Crystal  Symmetry  Functional  Remark  Result
MoW₆  Fmmm, No. 69  GGA-PBEsol  -  DOS near E_F (about ±0.2 eV) 0.493 states/eV per atom
Pt₂FeMn  I4̄m2, No. 119  RPBE  not the ground state  DOS near E_F (about ±0.2 eV) 0.735 states/eV per atom; ⟨v_F⟩ 3.243 10⁵ m/s; spin polarisation near the Fermi level -24.58 %; highest spin moment of any atom 3.516 μ_B